Simulation summary

| Compound | Space group | Case | Method | Work function [eV] |
|---|---|---|---|---|
| Nd5CSe4 | #12 | (10-1)-oriented surface | r²SCAN | 2.52 |
| Sc2Co3Si | P63/mmc | (10-11) surface | r²SCAN | 3.29 |
| ThZr2 | #191 | (11-22)-oriented surface | r2SCAN+rVV10 | 3.47 |
| L12 Pt3In | - | (221)-oriented surface | r²SCAN | 4.78 |
| Ba2PdPt | P-3m1 | (0001) surface | r²SCAN | 2.66 |
| La4YON4 | #12 | (101)-oriented surface | r2SCAN+rVV10 | 1.90 |
| PdAu2 | Immm | (010) surface | r²SCAN | 5.18 |
| Co2Sn13 | #2 | (001)-oriented surface, without spin polarization | r²SCAN | 4.12 |
| Ca4Sc7ZrO16 | #26 | (010)-oriented surface | r²SCAN | 3.12 |
| Zr2O3 | #115 | (100)-oriented surface | PBEsol | 3.24 |
| Ti2TcPd5 | Pmmm | (111) surface | r²SCAN | 4.33 |
| Pt3CuAg2 | #164 | (01-11)-oriented surface | r2SCAN+rVV10 | 5.05 |
| YNiZn11 | #12 | (010)-oriented surface, without spin polarization | r²SCAN | 4.46 |
| Ho3Pt2 | #127 | (100)-oriented surface | r²SCAN | 3.16 |
| ScTi2N3 | #71 | (010)-oriented surface | r²SCAN | 2.46 |
| AcRu2Ge2 | I4/mmm | (105) surface | PBEsol | 3.47 |
| Fe3PtN | Pm-3m | (110) surface | r²SCAN | 3.77 |
| CsCl-type IrGa | - | (110)-oriented surface | r²SCAN | 5.05 |
| Zr4NiGe | #97 | (103)-oriented surface, without spin polarization | PBEsol | 3.79 |
| PaAl3 | #221 | (111)-oriented surface | r²SCAN | 3.72 |
| ScHf8TiN12 | #10 | (10-1)-oriented surface | r²SCAN | 2.16 |
| Ta2Au2C | #164 | (0001)-oriented surface | r²SCAN | 4.34 |
| CoTe3 | #14 | (100)-oriented surface, without spin polarization | r2SCAN+rVV10 | 5.27 |
| Pt3CuAg5 | Cmcm | (041) surface | r2SCAN+rVV10 | 4.81 |